DFT results

| Formula | Space group | Method | Density of states within about 0.4 eV of the Fermi level [states/eV per atom] | Energy of mixing from Sc3Ru2Ga and Hf3Ru2Ga in the P4/mmm structure [meV/atom] |
|---|---|---|---|---|
| HfSc$_{5}$Ru$_{4}$Ga$_{2}$ | I4/mmm | r2SCAN+D3(BJ) | 0.391 | -50.20 |